First-principles data

Ag6InGa12 in R-3m was studied in r2SCAN, where its computed band-gap energy equals 0.00 eV.